Computed values

When Mg$_{2}$O$_{3}$Zn (Cmc2$_{1}$) is calculated with DFT-r2SCAN, the volume is 11.8 Å³ per atom.

We ran DFT-r2SCAN on CuBe2GaTe4 (I-42m) and found that its density is 5.51 g/cm³, its energy above competing phases is 18 meV/atom and its cohesive energy is 3.31 eV/atom.

When YCoNi (Imma) is calculated with DFT-r2SCAN, the density is 7.46 g/cm³, the energy above competing phases is 60 meV/atom, the cohesive energy is 4.71 eV/atom and the states at Fermi level is 0.71 per eV per atom.

We ran r2SCAN0 on O$_{24}$SbSc$_{7}$Y$_{8}$ (P$\bar{1}$) and found that its volume is 12.4 Å³ per atom.